{"compound": "Cu9BaGe4 (001) surface", "space_group": "I4/mcm", "system": "slab: large", "method": "RPBE", "*SH adsorption energy ΔE from RPBE [eV]": -1.07}